When orthorhombic perovskite lanthanum gallate is calculated with DD-RSH-CAM with spin-orbit coupling, the computed energy band gap is 6.47 eV. Measurements on it find a band gap of 4.4 eV (orthorhombic perovskite).

We ran r²SCAN+rVV10 on AgCuIn2Te2S2 (C2) and found that its maximum directional lattice thermal conductivity at 300 K from the Boltzmann transport equation with r2SCAN is 1.98 W/m-K.